Simulation summary

compound	symmetry	functional	remark	result
MgHf2C	R3m	optB86b-vdW	-	calculated bandgap 0.00 eV
CdBaBO3F	P-6, no. 174	SevenNet-l3i5 (machine-learned potential)	-	formation energy per atom -2.46 eV/atom
InZr4B2Se	P-6m2, no. 187	DFT-LDA	-	formation energy per atom -0.80 eV/atom
Y2ZnFe3 intermetallic	R-3m, no. 166	r2SCAN meta-GGA	doubtful	Voigt–Reuss–Hill shear modulus 23.14 GPa; Young's modulus E in the Hill approximation 63.17 GPa; elastic tensor component C11 111.2 GPa; elastic tensor component C12 76.54 GPa; elastic tensor component C13 48.21 GPa; elastic tensor component C33 133.8 GPa
ordered In0.6Ga0.4Sb	Cm, no. 8	r2SCAN meta-GGA	-	V/N 32.5 Å³ per atom
MnCo4Tl2In intermetallic	Pmmm, no. 47	r2SCAN meta-GGA	doubtful	Voigt–Reuss–Hill shear modulus 38.55 GPa; Young's modulus E in the Hill approximation 103.0 GPa; Hill-averaged Poisson ratio 0.336; longitudinal sound speed in the polycrystalline material 3.760 km/s; S-wave velocity of the polycrystalline material 1.869 km/s; Debye temperature Θ_D from the average sound velocity 251.4 K
zinc hafnium nitride (ZnHfN2)	I41/amd, no. 141	DFT (PBEsol)	without LO-TO splitting	highest Γ-point phonon frequency 574 cm⁻¹
A15 Mo3Al	Pm-3n	EAM (force field)	-	min. optical phonon freq. at Γ (imag. as negative) 158.2 cm⁻¹